Computed values

r²SCAN-D4//PBE0-D3(BJ) gives the gas-phase reaction InCl2(NHMe) → InHCl2 + HN=CH2 (remark: not checked against measurements) a 298 K reaction enthalpy of 111.3 kJ mol⁻¹. r²SCAN+rVV10 gives the band of the Mo-Cl stretch of Cl bonded to Mo (mixed with the skeletal bend at Hf bonded to seven O; 2 modes per cell) at the reacting site after the step O-H* + MoO2Cl2 → O-MoO2Cl* + HCl on (1̄11) facet of monoclinic HfO₂ hydroxylated to 2.3 terminal and 2.3 bridging OH sites per nm² (1.3 nm² surface cell) (remark: not checked against measurements; the product may have lower forms; less sure, as it couples to atoms that were held) an infrared band strength per cell for out-of-plane polarisation of 110 km/mol. harmonic transition-state theory on rev-vdW-DF2 gives the reaction Ru(CH3C(CH2)CC(CH2)CH3)(EtCp)* → Ru(EtCp)* + CH3C(CH2)CC(CH2)CH3* on Ru(10-11) (remark: this method missed its lab check on barriers) a log10(k1/s⁻¹), forward step, T = 200 °C of 10.0, a log10(k1/s⁻¹), forward step, T = 300 °C of 10.6, a log10(k1/s⁻¹), forward step, T = 400 °C of 11.0 and a log10 kb (s⁻¹ per site, unit coverages) at 300 °C of 3.7. DD-PBE0 on HSE06 geometries predicts that a Ni-on-Ga substitution (Ni_Ga) in gallium mononitride (charge -1, spin 1, about C1 symmetry, nucleus: Ga with 4 N at 1.91 to 1.96 Å, 3.13 Å from the atom with the most spin) has an e²qQ/h for ⁶⁹Ga of -9.94 MHz and a spin density integrated over the atom's Voronoi cell of 0.003 electrons. rev-vdW-DF2 on r²SCAN+rVV10 geometries gives one H2O molecule in FSG (SiOF) with 7 at.% F (modeled as Si₃₆F₈O₆₈) (at the bottleneck of one cell, in a ring of 10 Si and 10 O atoms, centered 2.37 Å from the nearest atom of the unperturbed glass, shortest contact H–F 1.80 Å) (remark: not checked against measurements; the glass is a bond-switching model) an activation energy for permeation, from the gas phase to the top of the easiest path through the glass of -0.07 eV and a migration barrier from the lowest-energy site to the highest saddle point on the most favorable path through the glass of 0.32 eV. transition-state theory on r²SCAN+rVV10 gives MoCl5 adsorbed on a full inhibitor layer of 2,2,6,6-tetramethyl-3,5-heptanedione (enol) (bound by Hthd → C11H19O2* + ½ H2; 1.3 per nm²) on clean tungsten (110) surface (in-plane cell area 1.48 nm², pressure of the gas 10 Pa) (remark: not checked against measurements; with estimated vibrations) a lg θeq for molecular adsorption at 400 °C, with no reactions considered of 0.0. B3LYP-D4/C-PCM with no outer waters gives [SbOCl(OH)₄]²⁻ dissolved in water (six-coordinate octahedral, total spin 0) a highest harmonic frequency of 3785 cm^-1. CCSD(T)//PBE0-D3(BJ) predicts that the gas-phase reaction AsI → As + I has a bond strength as the dissociation enthalpy at T = 298 K of 187.5 kJ mol⁻¹. ωB97M-V//PBE0-D3(BJ) gives the gas-phase reaction Mo(NEt2)6 + NH3 → Mo(NH2)(NEt2)5 + HNEt2 (remark: not checked against measurements; a species has a lower, rearranged form) a 298 K reaction enthalpy of -20.1 kJ mol⁻¹, a reaction Gibbs free energy at 298 K and 1 bar of -38 kJ mol⁻¹, a reaction Gibbs free energy at 500 K and 1 bar of -51 kJ mol⁻¹ and a reaction Gibbs free energy at 700 K and 1 bar of -64 kJ mol⁻¹. ωB97X-D3(BJ) gives the gas-phase abstraction TaI5 + SiCl3 → TaI4 + SiCl3I a molar reaction entropy ΔrS at T = 298 K and p = 1 bar of 10.3 J/(mol K) and a ΔZPE of reaction of 2.0 kJ mol⁻¹. scalar-relativistic Hartree-Fock gives a free pair of neutral aluminum and bromine atoms (lowest-energy state found, classical scattering from the repulsive branch, as a function of c.m. collision energy) (remark: not checked against measurements) a diffusion cross section at 100 eV of 3.56 Å², a diffusion cross section at 300 eV of 1.98 Å², a diffusion cross section at 1000 eV of 0.981 Å² and a diffusion cross section at 3000 eV of 0.447 Å². HSE06 on r²SCAN geometries predicts that a Zn atom (bonded to 4 O at 1.96 to 2.05 Å) in amorphous Ga-Zn oxide (Ga:Zn = 1:1) (defect-free, quenched sample 1) (remark: such values missed their lab check; a learned potential made the glass) has a ⁶⁷Zn C_Q of 20.7 MHz. LAK on r²SCAN geometries gives an O atom (bonded to 2 Ga and 1 Zn; 2.83 Å from the defect) at an O vacancy holding two H (charge +2; as one H on metal and a hydroxyl; the missing O was bonded to 1 In, 1 Ga and 1 Zn; nearest metals Ga at 1.8 Å, In at 2.4 Å, Zn at 2.5 Å, Zn at 3.0 Å and Ga at 3.6 Å) in a-InGaZnO₄ (remark: such values missed their lab check; a learned potential made the glass) a NQCC C_Q for ¹⁷O of 4.49 MHz. ωB97M-V//ωB97X-D3(BJ) gives gaseous Sb(SH)⁻ (anion of: (sulfanyl)antimony) a ground state multiplicity M of 2. HSE06 gives wurtzite Al₀.₆₇Sc₀.₃₃N containing 16.7 at.% boron relative to total cations (relaxed lattice parameters and positions (zero stress), one Al₂₄Sc₁₆B₈N₄₈ SQS, no configurational averaging) (remark: this method missed its lab check) a calculated band gap Eg (counting any defect levels) of 3.44 eV. transition-state theory on optB88-vdW//r²SCAN+rVV10 predicts that the reaction Si-H* + SiHCl3 → Si-Cl* + SiH2Cl2 on Si(100)-(2×1), with one H on each dimer atom (1.18 nm² cell, gas at 10 Pa) (remark: r2SCAN+rVV10 missed its lab check on sticking probabilities) has a log₁₀ of the net reaction rate per surface site (s⁻¹) at 150 °C, side reactions ignored of -13.1, a log₁₀ of the net reaction rate per surface site (s⁻¹) at 250 °C, side reactions ignored of -10.5, a log₁₀ of the net reaction rate per surface site (s⁻¹) at 350 °C, side reactions ignored of -8.7 and a log₁₀ of the net reaction rate per surface site (s⁻¹) at 450 °C, side reactions ignored of -7.4. rev-vdW-DF2 predicts that SiBr₄ adsorbate on Mo₅Si₃(110), Si-terminated (remark: this method missed its lab check on binding energies) has a harmonic free energy of adsorption at 10 Pa and 200 °C of 0.77 eV, a harmonic free energy of adsorption at 10 Pa and 300 °C of 1.02 eV and a harmonic free energy of adsorption at 10 Pa and 400 °C of 1.27 eV. PBEsol ΔSCF on r²SCAN geometries gives an As-on-Ge substitution (As_Ge) in rutile germanium(IV) oxide (charge -1, atom: O with 2 Ge at 1.84 to 1.85 Å and 1 As at 2.03 Å, 2.0 Å from the defect) (remark: such values missed their lab check) an O 1s binding energy shift with respect to the pristine bulk of -0.99 eV. r²SCAN gives a free-standing 1.03 nm diameter [010] nanowire of PtSi (Pnma) (20 atoms per repeat, as Pt10Si10) an average change in bond distances from the unrelaxed bulk cut to the optimized geometry of -1.4 % and a maximum transverse internuclear separation d_max in the wire of 9.2 Å. r²SCAN predicts that an O atom (bonded to 1 In and 2 Ga; 3.04 Å from the defect) at an O vacancy (charge 0; the missing O was bonded to 2 In, 1 Ga and 1 Zn; nearest metals In at 1.4 Å, Ga at 1.6 Å, In at 2.5 Å, Zn at 2.6 Å and Ga at 3.7 Å) in amorphous In-Ga-Zn oxide (In:Ga:Zn = 1:3:2) (remark: such values missed their lab check; a learned potential made the glass) has a NQCC C_Q for ¹⁷O of 3.78 MHz and an EFG asymmetry parameter η of 0.22. RPBE on rescaled rev-vdW-DF2 geometries predicts that Al-terminated θ-CuAl₂(001) with one Cu atom 3.5 Å below the surface replaced by S (S moves off-site on relaxation) (remark: the same calculation in rev-vdW-DF2 missed its lab check on pure metals; a host atom moved far off its site) has a S_Cu defect formation energy with chemical potentials from gas-phase H₂S minus H₂ for S and the elemental solid for Cu of 1.75 eV. HISS gives the F dopant at the O site of amorphous In-Ga-O with cation ratio In:Ga = 1:2 (site: O, original neighbors: Ga 1.93 Å, Ga 1.95 Å, Ga 1.97 Å, In 2.15 Å, Fermi level: CBM, reference states: ½F₂ and ½O₂) (remark: a learned potential made the glass; not checked against measurements; one site in one model; may include the glass's own relaxation) a defect formation energy, q = +1 of -0.32 eV. scalar-relativistic MP2 gives a free pair of neutral oxygen and cadmium atoms (lowest state identified, atoms colliding head-on, vs. initial relative kinetic energy) (remark: not checked against measurements) a turning-point distance for a collision energy of 1 eV of 1.542 Å, a turning-point distance for a collision energy of 3 eV of 1.461 Å, a turning-point distance for a collision energy of 10 eV of 1.309 Å, a turning-point distance for a collision energy of 30 eV of 1.119 Å, a turning-point distance for a collision energy of 100 eV of 0.876 Å and a turning-point distance for a collision energy of 300 eV of 0.663 Å. ωB97X-D3(BJ) predicts that the reactant-side complex (gas-phase silylation, Al(CH₃)₂Cl + SiH₂Cl₂ → Al(SiHCl₂)(CH₃)Cl + CH₄) (S = 0) has an Al–C distance (bond broken in the reaction) of 1.94 Å, a Mayer bond order of the reaction's scissile Al–C bond of 1.10, a H–Si distance (bond broken in the reaction) of 1.47 Å, a Mayer bond order of the reaction's scissile H–Si bond of 0.95, an Al-Si internuclear distance for the bond formed in going from reactants to products of 3.54 Å and an Al–Si Mayer BO (bond made in the reaction) of 0.00.